Simulation summary

Calculations on Sr4CrNb3O12 (Im-3m) with r²SCAN+U yield a number of electrons in occupied 3d states per Cr atom of 4.1, a band center ε_3d − E_F of occupied Cr states of -4.39 eV, a number of electrons in occupied 4d states per Nb atom of 2.8, a band center ε_4d − E_F of occupied Nb states of -6.20 eV, a number of electrons in occupied 2p states per O atom of 5.1 and a band center ε_2p − E_F of occupied O states of -5.72 eV.

With r2SCAN, we obtain for Sc2Pd2Ga3 (C2/m) a number of electrons in occupied 3d states per Sc atom of 1.7, a band center ε_3d − E_F of occupied Sc states of -1.89 eV, a number of electrons in occupied 4d states per Pd atom of 9.2, a band center ε_4d − E_F of occupied Pd states of -3.84 eV, a number of electrons in occupied 4s states per Ga atom of 1.1 and a band center ε_4s − E_F of occupied Ga states of -6.97 eV.